Simulation summary

Within PBEsol+D3(BJ), Cu₄P (space group I4/m) (remark: doubtful: it includes the strain energy of another functional's geometry) is found to have a heat of formation of -0.02 eV per atom.

Within DFT-PBEsol, WMoRu₂ (space group P4/mmm) is found to have a heat of formation of 0.06 eV per atom.

Within PET-OMat-S (machine-learned potential), Ag₂SnS₂Se (space group Cmc2₁) is found to have a heat of formation of -0.25 eV per atom.

MgYCu₂ (space group P6₃/mmc) was studied in MS-B86bl, where its heat of formation equals -0.22 eV per atom.

Na₂GeBrCl₃ (space group Amm2) was studied in DFT-PBEsol, where its heat of formation equals -1.39 eV per atom.

Au2Al2S3Se (space group C2) was studied in MACE-MPA-0+D3(BJ) (machine-learned potential), where its heat of formation equals -0.61 eV per atom.

Within DFT-PBEsol, PtCd₂ (space group Fm3̄m) is found to have a heat of formation of -0.16 eV per atom.

Within DFT-PBEsol, FeCo₃Ni₂Zn₂N₂ (space group Fmmm) is found to have a heat of formation of -0.18 eV per atom.

Within DFT-HSE06, In₃AlN₃As (space group Pmm2) is found to have a heat of formation of -0.08 eV per atom.

La₃InCu₄O₈ (space group R3̄m) was studied in TM (remark: doubtful: it includes the strain energy of another functional's geometry), where its heat of formation equals -1.95 eV per atom.

Hg₃ZnTe₄ (space group R3m) was studied in DFT-r2SCAN, where its heat of formation equals -0.27 eV per atom.

Ca2Au (space group I4/mmm) was studied in SCAN, where its heat of formation equals -0.71 eV per atom.